Calculated properties

- amorphous In-Ga-Zn oxide (In:Ga:Zn = 5:1:3), O atom (bonded to 2 In and 1 Zn; 3.55 Å from the defect) at interstitial H (charge -1; as a hydroxyl; nearest metals Zn at 2.6 Å, Zn at 2.6 Å, In at 2.6 Å, In at 2.6 Å and Ga at 2.7 Å): HSE06 on r2SCAN geometries (remark: such values missed their lab check; a learned potential made the glass; metals trap two of the electrons, and in HSE06 such forms are almost never as stable as charge +1; includes a lasting rearrangement of the glass) electric quadrupole coupling constant C_Q of the O-17 nucleus 5.79 MHz
- amorphous phase of In-Ga-Zn-O with 3:1:1 cation stoichiometry, O atom (bonded to 3 In at 2.11 to 2.13 Å), defect-free, melt-quenched sample 8: r2SCAN with semicore states (remark: such values missed their lab check; a learned potential made the glass) electric quadrupole coupling constant C_Q of the O-17 nucleus 4.88 MHz
- amorphous gallium zinc oxide with an atomic Ga:Zn ratio of 2:1, O atom (bonded to 2 Ga and 1 Zn; 3.17 Å from the defect) at an O vacancy (charge 0; the missing O was bonded to 2 Ga and 1 Zn; nearest metals Ga at 1.4 Å, Ga at 1.7 Å, Zn at 2.3 Å, Ga at 3.1 Å and Ga at 3.1 Å): r2SCAN (remark: such values missed their lab check; a learned potential made the glass) electric quadrupole coupling constant C_Q of the O-17 nucleus 4.94 MHz, η (EFG) 0.33
- amorphous indium gallium oxide with an atomic In:Ga ratio of 1:5, O atom (bonded to 3 Ga; 2.81 Å from the defect) at an O vacancy (charge +2; the missing O was bonded to 3 Ga; nearest metals Ga at 1.9 Å, Ga at 1.9 Å, Ga at 2.0 Å, Ga at 3.5 Å and Ga at 3.6 Å): HSE06 on r2SCAN geometries (remark: such values missed their lab check; a learned potential made the glass) electric quadrupole coupling constant C_Q of the O-17 nucleus 6.13 MHz
- amorphous In-Zn oxide (In:Zn = 1:2), O atom (bonded to 4 In; 3.76 Å from the defect) at an O vacancy holding two H (charge +2; as one H on metal and a hydroxyl; the missing O was bonded to 1 In and 3 Zn; nearest metals Zn at 1.7 Å, In at 1.9 Å, Zn at 2.2 Å, Zn at 2.7 Å and In at 3.3 Å): LAK on r2SCAN geometries (remark: such values missed their lab check; a learned potential made the glass) electric quadrupole coupling constant C_Q of the O-17 nucleus 1.76 MHz
- amorphous indium zinc oxide with an atomic In:Zn ratio of 1:3, O atom (neighbours Zn at 1.92 Å (which has 4 O), Zn at 1.93 Å (4 O), Zn at 1.97 Å (4 O), Zn at 1.97 Å (3 O); 2.5 Å from the defect) at an O vacancy with one H 2.4 Å away (charge -1; as H on metal; the missing O was bonded to 1 In and 3 Zn; the metals nearest to the vacant site are In at 1.7 Å, Zn at 1.8 Å, Zn at 2.0 Å, Zn at 2.3 Å and In at 3.3 Å): r2SCAN (remark: such values missed their lab check; a learned potential made the glass; it may ionize in a larger cell; metals trap two of the electrons, and in HSE06 such forms are almost never as stable as charge +1) electric quadrupole coupling constant C_Q of the O-17 nucleus -1.11 MHz, η (EFG) 0.28
- amorphous In-Ga oxide (In:Ga = 1:2), O atom (bonded to 1 In and 2 Ga; 2.51 Å from the defect) at interstitial H (charge -1; as H on metal; nearest metals Ga at 1.6 Å, Ga at 2.0 Å, Ga at 2.9 Å, Ga at 3.0 Å and In at 3.1 Å): LAK on r2SCAN geometries (remark: such values missed their lab check; a learned potential made the glass; usually not the lowest form at this charge) electric quadrupole coupling constant C_Q of the O-17 nucleus 4.98 MHz
- amorphous indium zinc oxide with an atomic In:Zn ratio of 2:1, O atom (bonded to 3 In; 3.39 Å from the defect) at an O vacancy (charge +2; the missing O was bonded to 4 In and 1 Zn; nearest metals In at 2.3 Å, In at 2.3 Å, Zn at 2.4 Å, In at 2.4 Å and In at 2.5 Å): LAK on r2SCAN geometries (remark: such values missed their lab check; a learned potential made the glass) electric quadrupole coupling constant C_Q of the O-17 nucleus 3.47 MHz
- amorphous In-Ga oxide (In:Ga = 3:1), O atom (bonded to 3 In and 1 Ga; 3.41 Å from the defect) at interstitial H (charge +1; as a hydroxyl; nearest metals Ga at 2.5 Å, In at 2.5 Å, In at 2.6 Å, In at 2.6 Å and In at 3.1 Å): HSE06 on r2SCAN geometries (remark: such values missed their lab check; a learned potential made the glass) electric quadrupole coupling constant C_Q of the O-17 nucleus -3.09 MHz
- amorphous indium gallium oxide with an atomic In:Ga ratio of 2:1, O atom (bonded to 2 In and 1 Ga; 3.38 Å from the defect) at an O vacancy with one H 2.8 Å away (charge -1; as H on metal; the missing O was bonded to 2 In and 2 Ga; the metals nearest to the vacant site are In at 1.8 Å, Ga at 1.9 Å, In at 2.2 Å, Ga at 2.5 Å and Ga at 3.6 Å): LAK on r2SCAN geometries (remark: such values missed their lab check; a learned potential made the glass; metals trap two of the electrons, and in HSE06 such forms are almost never as stable as charge +1; includes a lasting rearrangement of the glass) electric quadrupole coupling constant C_Q of the O-17 nucleus 4.23 MHz
- amorphous gallium zinc oxide with an atomic Ga:Zn ratio of 1:5, O atom (bonded to 4 Zn; 3.00 Å from the defect) at an O vacancy holding one H (charge +1; as H on metal; the missing O was bonded to 1 Ga and 2 Zn; nearest metals Ga at 1.8 Å, Zn at 1.9 Å, Zn at 2.4 Å, Zn at 3.3 Å and Zn at 3.6 Å): HSE06 on r2SCAN geometries (remark: such values missed their lab check; a learned potential made the glass) electric quadrupole coupling constant C_Q of the O-17 nucleus 3.65 MHz
- amorphous phase of In-Ga-Zn-O with 3:2:1 cation stoichiometry, O atom (bonded to 2 In and 1 Ga; 2.88 Å from the defect) at an O vacancy holding one H (charge +1; as H on metal; the missing O was bonded to 2 In and 1 Ga; nearest metals Ga at 1.8 Å, In at 2.2 Å, In at 2.3 Å, In at 3.6 Å and Ga at 3.7 Å): r2SCAN (remark: such values missed their lab check; a learned potential made the glass) electric quadrupole coupling constant C_Q of the O-17 nucleus 5.40 MHz, η (EFG) 0.70
- amorphous phase of In-Ga-Zn-O with 5:1:6 cation stoichiometry, O atom (bonded to 2 In and 2 Zn at 1.92 to 2.31 Å), defect-free, melt-quenched sample 7: LAK on r2SCAN geometries (remark: such values missed their lab check; a learned potential made the glass) electric quadrupole coupling constant C_Q of the O-17 nucleus 2.50 MHz
- amorphous phase of In-Ga-Zn-O with 1:2:1 cation stoichiometry, O atom (bonded to 2 In and 1 Ga; 2.40 Å from the defect) at an O vacancy with one H 3.9 Å away (charge -1; as H on metal; the missing O was bonded to 1 In, 2 Ga and 1 Zn; the metals nearest to the vacant site are Ga at 1.8 Å, In at 2.0 Å, In at 2.2 Å, Zn at 2.5 Å and In at 3.2 Å): LAK on r2SCAN geometries (remark: such values missed their lab check; a learned potential made the glass; the structure isn't a minimum in HSE06; metals trap two of the electrons, and in HSE06 such forms are almost never as stable as charge +1) electric quadrupole coupling constant C_Q of the O-17 nucleus 3.38 MHz
- amorphous indium zinc oxide with an atomic In:Zn ratio of 1:5, O atom (bonded to 4 Zn at 1.95 to 2.05 Å), defect-free, melt-quenched sample 5: r2SCAN with semicore states (remark: such values missed their lab check; a learned potential made the glass) electric quadrupole coupling constant C_Q of the O-17 nucleus -1.98 MHz
- amorphous phase of In-Ga-Zn-O with 1:1:2 cation stoichiometry, O atom (bonded to 3 Zn; 3.23 Å from the defect) at interstitial H (charge +1; as a hydroxyl; nearest metals Zn at 2.3 Å, Zn at 2.4 Å, Ga at 2.8 Å, Zn at 3.1 Å and Ga at 3.2 Å): HSE06 on r2SCAN geometries (remark: such values missed their lab check; a learned potential made the glass) electric quadrupole coupling constant C_Q of the O-17 nucleus 5.53 MHz